1. Bi2S2Se, As substituting for Se in a sheet, 1 in 7: HISS calculated largest spacing between adjacent energy levels near the Fermi level 1.112 eV, calculated highest occupied to lowest unoccupied eigenvalue gap 0.495 eV, net spin magnetic moment per cell 1 μ_B, maximum site-projected spin moment 0.410 μ_B
2. TiMoS4 (Cm, #8): DFT-LDA (remark: doubtful: it includes the strain energy of another functional's geometry) E_f -1.28 eV/atom
3. Ta4WC5 (I4/mmm, #139), (110) facet, 8.8 Å slab: MS0 electron work function 3.61 eV
4. InTiF5 (Imm2, #44), (010) facet, 4.5 Å slab: HSE12 conduction band minimum below the vacuum level 4.32 eV
5. Ta2VMo3 (P4/mmm, #123): PET-MAD-S 1.6 (machine-learned potential) arithmetic mean of the Voigt and Reuss shear moduli 69.28 GPa, Young's modulus E in the Hill approximation 184.1 GPa, elastic stiffness c11 301.5 GPa, elastic stiffness c12 117.1 GPa, elastic stiffness c13 118.1 GPa, elastic stiffness c33 299.2 GPa
6. Sr2Ag3In4Sn (P-4m2, #115), neutral Sn on the In site (site 1 of 3), supercell size: 30 atoms: DFT (r2SCAN) average outward movement of the atoms coordinating the defect site 0.004 Å, largest displacement of a host atom 0.025 Å
7. Cd5HgS2Se4 (P3): RS-DDH calculated largest spacing between adjacent energy levels near the Fermi level 1.452 eV, calculated highest occupied to lowest unoccupied eigenvalue gap 1.452 eV
8. Cu4Zn3 (C2/m, #12): r²SCAN+D3(BJ) density of states within about 0.4 eV of the Fermi energy 0.259 states/eV per atom
9. Mg4PtCu (I422, #97): DFT (r2SCAN) density of states within about 0.4 eV of the Fermi energy 0.375 states/eV per atom
10. VMo8 (I4/mmm, #139), (110) facet, 13.2 Å slab: r²SCAN+SOC γ_surf 2.96 J/m2
11. Mg2Pd5Ag2Au3 (C2/m): vdW-DF-C09 (remark: doubtful: it includes the strain energy of another functional's geometry) alloy formation enthalpy from the C2/m parent compounds Mg2Pd5Au5 and Mg2Pd5Ag5 -13.38 meV/atom
12. VCr5 (Cmmm, #65), neutral Cr-site vacancy (next to 4 Cr and 4 V), supercell size: 24 atoms: DFT (PBEsol) density of states within about 0.4 eV of the Fermi energy 0.741 states/eV per atom